Computed values

Compound; Space group; Case; Method; Remark; Result
the (50-51)[1-210] symmetric tilt grain boundary in hcp Ru; -; -; RPBE; the same calculation in r2SCAN missed its lab check; grain boundary energy 1.533 J/m^2
DB_As (back bonds to two Ga) near the interface between Al2O3 and (001)-oriented GaAs with As termination; -; 0.7 Å into the GaAs from interface 1, the upper As-terminated (001) face of GaAs against Al2O3, total charge +1, reaction: As-H + H in a bond of the channel → bare As + H2; r²SCAN + transition-state theory with a kT/h prefactor; "one path at one site in one model; the bonds that change differ from those named; an end point may not be fully relaxed; a higher saddle may be missing; more than one step, with one saddle converged; not checked against measurements"; "log10 of the ZPE-corrected reverse rate constant in s⁻¹ at 125 °C -5.9; log10 of the ZPE-corrected reverse rate constant in s⁻¹ at 400 °C 2.0"
a-HfO2 surface, F surface density 6.7 nm⁻²; -; etch step *HfF4 + *O + HF(g) + H2O(g) → *HfF4-F + *O-H + H2O(g) (HF splitting its H-F bond over HfF4 and O, with H2O as the proton's relay), starting geometry around one Hf atom: Hf-O bonds of 1.96, 2.03, 2.03 Å, Hf-F bonds of 2.16, 2.18, 2.25, 2.43 Å, in a cell of 1.19 nm²; rev-vdW-DF2//r²SCAN+rVV10; "not checked against measurements; one patch of a glass that a learned potential made; one site of one small amorphous model; other bonds change too; the product isn't quite the equation's; the surface is metastable, as it has a lower form"; "energy of the separated products relative to the separated reactants -1.20 eV; ΔE_rxn (separated reactants → adsorbed products, before desorption) -1.78 eV; product desorption energy 0.58 eV"
gaseous Rh(NH2)2; -; name: diamidorhodium; ωB97M-V without VV10//ωB97X-D3(BJ); -; molecular dipole moment 1.42 D
zinc-blende GeSi; F-43m; Pb on the Si site (Pb_Si), BTE-RTA at 300 K, ordered configuration, neutral defect density 1 × 10^20 cm^-3; r²SCAN + T-matrix and Boltzmann transport; "this method missed its lab check; the real, disordered material conducts heat much less well"; "upper cutoff frequency for 50% of the cumulative phonon thermal conductivity 2.6 THz; cutoff phonon mean free path for 50% accumulation of κ_lat 110 nm"
Sc substituting for Al at the Σ3 (112)[1-10] symmetric tilt grain boundary in L12 Al3Sc; -; solute coverage of 1.22 nm⁻²; r²SCAN; -; "shortest scandium-aluminum distance 2.88 Å; shortest scandium-scandium distance 2.99 Å; Sc solute Bader net charge 1.24 e; change in grain boundary normal expansion with respect to the clean boundary 0.00 Å"
HCOOH adsorbed on Mo(110) with an O precoverage of 6.2 nm⁻²; -; 1.12 nm² surface supercell; rev-vdW-DF2; "this method missed its lab check on clean surfaces; the layer rearranges into a higher form than its reference, and a lower one may exist"; "adsorption energy (negative values indicate binding) -1.21 eV; change in adsorption energy relative to the clean surface (positive = weaker binding) 0.48 eV"
SiH2Cl2 on Co/Si-terminated CoSi2(110); -; -; detailed balance with unit sticking on optB88-vdW//rev-vdW-DF2; "the same calculation in rev-vdW-DF2 missed its lab check on binding energies; some starts fell apart, so it may be short-lived"; "log10 k_des (s⁻¹) at 200 °C 11.2; log10 k_des (s⁻¹) at 300 °C 11.9; log10 k_des (s⁻¹) at 400 °C 12.4"
gas-phase reaction [La(OH)3]2 → 2 La(OH)3; -; -; r²SCAN-D4//PBE0-D3(BJ); not checked against measurements; dissociation enthalpy at 298 K 205.7 kJ mol⁻¹
one K atom on free-standing graphene with a divacancy; -; where it lands, in a periodic sheet of 70 atoms; r²SCAN+rVV10; -; work function of the face carrying the atom 3.34 eV
HMe-amd adsorbed on Al/Ni-terminated NiAl(110); -; HMe-amd: N,N'-dimethylacetamidine; rev-vdW-DF2; this method missed its lab check; "adsorption energy (negative values indicate binding) -1.34 eV; formation energy (gas-phase references: CH4, NH3, H2) 3.21 eV"
a-SiC:H with 42 at.% H (modeled as Si40C44H60); -; reaction Si-CH3 + NH3 → Si-NH2 + CH4 of one molecule with one Si-CH3 bond, at one 1.87 Å bond picked for a low transition state, with the attacked Si bonded to 1 H and 3 C, and the leaving C to 3 H and 1 Si at angles of 107°, 112° and 114° to the bond; r²SCAN on r²SCAN+rVV10 geometries; "not checked against measurements; the glass is a bond-switching model"; initial-state energy (molecule next to the bond) referenced to the free gas and the bare glass 0.18 eV
amorphous In-Ga-Zn oxide (In:Ga:Zn = 2:1:1); -; O atom (neighbours Ga at 1.94 Å (which has 5 O), Zn at 2.00 Å (5 O), In at 2.10 Å (5 O)), defect-free, quenched sample 1, 1 eV broadening, energy scale calibrated to ZnO's measured peak; r²SCAN with half a core hole; "not checked against measurements; a learned potential made the glass"; "O K-edge absorption intensity at the top of peak 1 of 3 (as a cross section) 1.08 Mb; O K-edge XAS peak cross-section (peak 2 of 3) 1.01 Mb; O K-edge NEXAFS cross section at the 3rd of 3 maxima 0.67 Mb"
F⁺ fragment ion production via e⁻ + SbOF → SbO + F⁺ + 2e⁻ in the gas phase; -; -; PBE0-D3(BJ)//ωB97X-D3(BJ); not checked against measurements; thermochemical threshold Eth(0 K) 21.99 eV
polar orthorhombic (Pca21) ZrO2 with Mg on 6.25% of the cation sites and compensating vacancies on 3.12% of the O sites; -; stress-free, one quasi-random Zr30Mg2O62 cell; HSE; not checked against measurements; "arithmetic mean of the Voigt and Reuss bulk moduli 193 GPa; Hill-averaged shear modulus 90 GPa"
gaseous CFClBr; -; name: bromochlorofluoromethyl radical; ωB97X-D3(BJ); -; "harmonic wavenumber of normal mode 1 of 6 in order of increasing frequency 234 cm^-1; harmonic wavenumber of normal mode 2 of 6 in order of increasing frequency 336 cm^-1; harmonic wavenumber of normal mode 3 of 6 in order of increasing frequency 431 cm^-1; harmonic wavenumber of normal mode 4 of 6 in order of increasing frequency 552 cm^-1; harmonic wavenumber of normal mode 5 of 6 in order of increasing frequency 922 cm^-1; harmonic wavenumber of normal mode 6 of 6 in order of increasing frequency 1194 cm^-1"
amorphous In-Ga-Zn oxide (In:Ga:Zn = 1:3:2); -; "O atom (bonded to 1 In and 2 Ga; 3.94 Å from the defect) at an O vacancy (charge 0; the missing O was bonded to 2 In, 1 Ga and 1 Zn; nearest metals In at 1.8 Å, In at 1.9 Å, Ga at 2.2 Å, Zn at 2.5 Å and Ga at 3.6 Å)"; r²SCAN; "not checked against measurements; a learned potential made the glass; with the core hole its sign may differ"; "initial-state O 1s binding energy relative to the average for oxygen in the defect-free film 0.47 eV; O 1s BE shift (initial state only, same atom, defective minus pristine) -0.15 eV"
silanol-terminated SiO2 (α-cristobalite, (101) face) with 4.9 single ≡Si–OH sites per nm²; -; "Cl atom (in Cl2H2NSi; bonded to Si; one of 2 alike) of the adsorbed product of the step O-SiCl3* + NH3 → O-SiCl2(NH2)* + HCl (earlier: SiCl4 binds at O-H and loses Cl as HCl), adsorbed at an areal density of 0.61/nm²"; HSE06 ΔSCF on r²SCAN+rVV10 geometries; "not checked against measurements; the product may have lower forms"; Cl 2p3/2 core-level shift with respect to Si-bound Cl in gaseous SiCl4 -0.86 eV
amorphous mixed oxide of indium, gallium and zinc in the atomic proportions 10:1:1; -; "In atom (bonded to 6 O; to 5 O without the defect; 3.35 Å from the defect) at an O vacancy holding one H (charge +1; as H on metal; the missing O was bonded to 3 In; nearest metals In at 1.9 Å, In at 2.2 Å, In at 2.8 Å, In at 3.3 Å and In at 3.6 Å)"; HSE06 on r²SCAN geometries; "such values missed their lab check, which had only other elements; a learned potential made the glass"; ¹¹⁵In quadrupolar coupling constant C_Q 145 MHz
SiO2/Si(001) interface (model 3); -; Si dangling bond (backed by three Si, a model of the Pb1 centre) near the interface, 1.0 Å into the Si from interface 1, total charge +1, reaction: Si-H → bare Si + H in a nearby bond; r²SCAN; "one path at one site in one model; the same calculation in HSE06 missed its lab check"; "energy of the transition state relative to the neutral passivated site alone and a hole at the valence edge of Si 2.31 eV; energy of the final state relative to the neutral passivated site alone and a hole at the valence edge of Si 1.81 eV"
Mg-substituted ZnO in the layered hexagonal phase, kept flat, with Mg at 50% cation-site occupancy; -; in-plane lattice fixed to that of wurtzite (0001) at -3% biaxial strain, one Zn24Mg24O48 special quasirandom structure; r²SCAN; not checked against measurements; "cell length a 3.156 Å; unit-cell dimension along the c axis 5.286 Å"
CH3N(CH3)CH2C(CH3)O loss from surface-bound Ni(CH3N(CH3)CH2C(CH3)O), with both fragments remaining adsorbed, on Ni/Si-terminated NiSi(111); -; -; harmonic transition-state theory on RPBE//rev-vdW-DF2; the barrier may be too low, as DFT didn't follow the whole path; "log10(kf/s⁻¹) at 200 °C 4.8; log10(kf/s⁻¹) at 300 °C 6.3; log10(kf/s⁻¹) at 400 °C 7.3; log₁₀(k_−1/s⁻¹), reverse step, per site with θ = 1 for each reacting adsorbate, T = 300 °C 5.3"
dissociation of Ta(NH)F4* into Ta(NH)F3* and F* on N-terminated ε-TaN(10-11); -; -; RPBE//rev-vdW-DF2; this method puts whole depositions too far uphill; energy change of the surface reaction, each species adsorbed on its own -1.40 eV
the product complex of the gas-phase ligand exchange Ir(C2H4)2Cp + Al(CH3)3 → Ir(C2H4)2(CH3) + Al(CH3)2Cp; -; singlet; ωB97X-D3(BJ); -; "r(Ir–C) of the scissile bond 2.22 Å; Mayer bond order for the iridium–carbon bond that undergoes cleavage in the reaction 0.87; r(Al–C) of the scissile bond 2.80 Å; Mayer bond order for the aluminum–carbon bond that undergoes cleavage in the reaction 0.13; d(Ir–C) for the bond formed by the reaction 2.08 Å; Mayer bond index of the Ir-C bond that the reaction creates 0.95"
clean TiN(100) surface with an adsorbed Al_6 cluster; -; lowest-energy structure found, unreacted with the surface; r²SCAN+rVV10; "this method missed its lab check; a larger cell may hold a lower, longer shape"; E_(N−1) + E1 − EN (adsorbed clusters and isolated adatom) 0.87 eV
gaseous Bi(SiH3)2; -; name: bis(silyl)bismuth; ωB97X-D3(BJ); -; "Hirshfeld partial charge on bismuth 0.08 e; Hirshfeld charge on each silyl ligand -0.04 e; Hirshfeld spin density on Bi 0.86; Hirshfeld spin population on each silyl ligand 0.07"
amorphous mixed oxide of indium, gallium and zinc in the atomic proportions 1:4:1; -; "In atom (neighbours O at 2.06, 2.07, 2.13, 2.18 and 2.21 Å; nearest metal Ga at 3.08 Å; 4.65 Å from the defect) at an O vacancy (charge +1; the missing O was bonded to 1 In and 3 Ga; nearest metals Ga at 1.8 Å, Ga at 2.1 Å, Ga at 2.5 Å, In at 2.5 Å and Ga at 3.2 Å)"; LAK on r²SCAN geometries; "not checked against measurements; a learned potential made the glass; the isotropic part lacks core polarization; this form is never the stable one in HSE06"; "Fermi contact term for ¹¹⁵In 84.0 MHz; ¹¹⁵In hyperfine coupling tensor principal component (smallest in magnitude) 82.0 MHz; principal hyperfine parameter Aii of ¹¹⁵In (second largest in magnitude) 82.0 MHz; principal value of A(¹¹⁵In) with the largest magnitude 87.0 MHz"
a-InGaZnO4 cooled at a rate of 270 × 10¹² K/s; -; "O atom (bonded to 1 In, 1 Ga and 2 Zn; 3.23 Å from the defect) at an O vacancy (charge +2; the missing O was bonded to 2 In and 2 Zn; nearest metals Zn at 1.6 Å, Zn at 1.9 Å, In at 2.5 Å, In at 2.6 Å and Ga at 3.0 Å)"; r²SCAN; "not checked against measurements; a learned potential made the glass; includes a lasting rearrangement of the glass; without the cell's charged background, about 0.2 eV higher per unit of positive charge; with the core hole its sign may differ"; "initial-state O 1s binding energy relative to the average for oxygen in the defect-free film 0.57 eV; O 1s BE shift (initial state only, same atom, defective minus pristine) -0.07 eV"
the gas-phase dissociation ReMe → Re + CH3; -; -; ωB97M-V//ωB97X-D3(BJ); not checked against measurements; bond strength (BDE, 0 K) 2.04 eV
amorphous oxide of In and Zn in the atomic ratio 1:1; -; "O atom (bonded to 2 In and 2 Zn; 3.19 Å from the defect) at an O vacancy (charge 0; the missing O was bonded to 2 In and 3 Zn; nearest metals Zn at 1.7 Å, In at 2.0 Å, Zn at 2.2 Å, Zn at 2.6 Å and In at 2.6 Å)"; HSE06 on r²SCAN geometries; "such values missed their lab check; a learned potential made the glass"; ¹⁷O C_Q -2.53 MHz
wurtzite AlN with Mg on 16.7% of the cation sites and Ta on 8.33% of the cation sites; -; (0001) film at -3% biaxial strain, one quasi-random Al36Mg8Ta4N48 cell, single domain; GGA-PBEsol; not checked against measurements; "elastic constant C11 355 GPa; elastic constant C12 163 GPa; elastic constant C13 116 GPa; elastic constant C33 342 GPa; elastic constant C44 79 GPa"
Si-doped InGaZnO4 (R3m, 25% of Zn sites substituted, 3.1×10²¹ cm⁻³); -; Ga/Zn layer-ordered crystal, periodic neutral dopants, pristine r2SCAN cell, no SOC; r²SCAN; the same calculation in HSE06 missed its lab check; "ΔEBM (pristine host, rigid-band model, equal electron density) 2.686 eV; electron optical mass (pristine host, rigid-band model, same carrier concentration) 0.797 m₀; unscreened Drude plasma frequency of the pure host with equivalent rigid-band electron doping 3.26 eV"